Within WC, Y8Bi2TeS5 (Immm) (remark: doubtful: it includes the strain energy of another functional's geometry) is found to have an energy of mixing from Y4BiTe3 and Y4BiS3 in the Cmmm structure of 75.96 meV/atom.